Simulation summary

Task: estimate the rVV10 result for Sb2As2TeSe5 (Cm).
Answer: ω_max(Γ) of the simulation cell 214.9 cm-1 and ΔH_mix relative to SbAsTe3 (C2/m) and SbAsSe3 (C2/m) 8.019 meV per atom

Q: What does HSE06 give for ZnNi2V2O8 (Cmce, No. 64)?
A: The ω_max(Γ) of the simulation cell is 935.6 cm-1, the maximum site-projected spin moment is 1.737 μ_B and the ΔH_mix relative to Zn3V2O8 (Cmce) and Ni3V2O8 (Cmce) is 0.458 meV per atom.

Task: estimate the PBEsol result for RbBiO2 (C2/c, No. 15).
Answer: ω_max(Γ) of the simulation cell 531.8 cm-1

Q: What does PBEsol give for ReSSe (F-43m)?
A: The ω_max(Γ) of the simulation cell is 466.5 cm-1, the isotropic Poisson ratio (VRH) is 0.254, the aggregate compressional wave velocity VP is 4.365 km s⁻¹, the aggregate shear-wave velocity VS is 2.508 km s⁻¹ and the elastic Debye temperature θD is 313.9 K.

Q: What does r²SCAN give for AlIn3N2PAs (P1)?
A: The ω_max(Γ) of the simulation cell is 648.6 cm-1 and the ΔH_mix relative to In4N2PAs (I-4) and Al4N2PAs (I-4) is -7.182 meV per atom.

Task: estimate the r²SCAN result for Cd2HfSnO6 (R3, No. 146).
Answer: ω_max(Γ) of the simulation cell 748.2 cm-1 and ΔH_mix relative to CdSnO3 (R3c) and CdHfO3 (R3c) -4.411 meV per atom

Task: estimate the optB88-vdW result for ordered HgTe0.25Se0.75 (P-43m, No. 215).
Answer: ω_max(Γ) of the simulation cell 175.2 cm-1 and ΔH_mix relative to HgTe (F-43m) and HgSe (F-43m) 6.599 meV per atom

Q: What does MACE-MPA-0 (machine-learned potential) give for Ta2Pt3 (Fmmm, No. 69)?
A: The ω_max(Γ) of the simulation cell is 162.5 cm-1.

Task: estimate the SevenNet-l3i5 (machine-learned potential) result for Ti2CuAl2 (I4mm, No. 107).
Answer: ω_max(Γ) of the simulation cell 347.6 cm-1

Task: estimate the r²SCAN result for chalcopyrite AgGaTe2.
Answer: ω_max(Γ) of the simulation cell 200.6 cm-1

Task: estimate the SevenNet-0 (machine-learned potential) result for ZrAuZn (Amm2, No. 38).
Answer: ω_max(Γ) of the simulation cell 195.9 cm-1

Task: estimate the LDA result for In2SnS (I-42d, No. 122).
Answer: ω_max(Γ) of the simulation cell 238.5 cm-1

Task: estimate the r2SCAN+D3(BJ)-ATM result for Na2LiInCl6 (R3).
Answer: ω_max(Γ) of the simulation cell 287.8 cm-1

Task: estimate the HSE06 result for Cu2GaBTe4 (I-4).
Answer: ω_max(Γ) of the simulation cell 513.1 cm-1

Task: estimate the MACE-MPA-0 (machine-learned potential) result for NbMnAl2 (Imm2, No. 44).
Answer: ω_max(Γ) of the simulation cell 382.7 cm-1

Q: What does r²SCAN give for FrCsBaSrF6 (F-43m, No. 216)?
A: The ω_max(Γ) of the simulation cell is 434.4 cm-1.

Q: What does HSE06 give for MnO (Cmc21, No. 36) (-1% biaxial strain parallel to (001))?
A: The ω_max(Γ) of the simulation cell is 511.3 cm-1, the maximum site-projected spin moment is 4.205 μ_B, the E(ε) − E(0) is 1.207 meV per atom and the direction-averaged in-plane stress σip (positive for tension) is -1.461 GPa.
Experiment gives unstrained MnO (phase not stated) an ordered moment of 4.58 μB (for Mn, type-II antiferromagnetic phase).

Q: What does PBEsol give for Au2ZrCl6 (P-3m1, No. 164)?
A: The ω_max(Γ) of the simulation cell is 354.6 cm-1.

Task: estimate the HSE06 result for Hf2NbV5S12 (P1, No. 1).
Answer: ω_max(Γ) of the simulation cell 433.9 cm-1 and ΔH_mix relative to HfNb3S6 (R-3) and HfV3S6 (R-3) 1.530 meV per atom

Q: What does HSE06 give for rock-salt InN?
A: The ω_max(Γ) of the simulation cell is 511.1 cm-1.

Q: What does HSE06+D3(BJ) give for K2ThI2Br4 (C2/m, No. 12)?
A: The ω_max(Γ) of the simulation cell is 179.9 cm-1.

Q: What does PBEsol give for LaY3O6 (Cm, No. 8)?
A: The ω_max(Γ) of the simulation cell is 581.6 cm-1 and the ΔH_mix relative to Y2O3 (C2/m) and La2O3 (C2/m) is 16.60 meV per atom.

Task: estimate the PBEsol result for Sc7InO12 (Pm).
Answer: ω_max(Γ) of the simulation cell 661.6 cm-1

Task: estimate the PBEsol result for Na2AuCoO4 (Cm) (-0.75% biaxial strain in the (100) plane) (remark: doubtful: it relaxed to a cell whose proportions differ from the given one's by over 8%).
Answer: ω_max(Γ) of the simulation cell 663.0 cm-1, maximum site-projected spin moment 1.451 μ_B, E(ε) − E(0) 0.475 meV per atom and direction-averaged in-plane stress σip (positive for tension) -0.737 GPa